Crystal & Case & Theory & Remark & Result \\
\hline
adsorbed CH4 on bare amorphous InGaZnO4 & coverage 0.86 per nm², intact & ωB97M-V//r2SCAN+rVV10 & not checked against measurements; one small patch, and a learned potential made the glass & adsorption energy (negative if bound) -0.39 eV \\
non-crystalline SiO2 with free OH at an areal density of 1.4 nm⁻² & etch step (*O)2SiF2 + HF(g) + HF(g) → (*O)SiF3 + *OH + HF(g) (HF breaking the Si-O back bond, with a second HF as the proton's relay; once the site has reacted with 1 HF), at the Si that starts bonded to F at 1.58, F at 1.58, O at 1.59 and O at 1.60 Å, whose 1.60 Å bond breaks, 1.45 nm² cell & HSE06-D3(BJ)//r2SCAN+rVV10 & one patch of a glass that a learned potential made; one site of one small amorphous model; the surface is metastable, as it has a lower form & theoretical band gap of the thin slab before the reaction step, including surface states 7.01 eV; pre-reaction highest occupied energy level of the slab with respect to vacuum -9.08 eV; slab LUMO energy vs. vacuum before the reaction step -2.07 eV; theoretical thin-slab energy gap at the reaction saddle point, taking surface states into account 6.97 eV; theoretical thin-slab band gap including surface states after the reaction step and removal of any gaseous product 7.09 eV; top of the slab's occupied states relative to vacuum at the end of the step, with any evolved gas removed -9.08 eV \\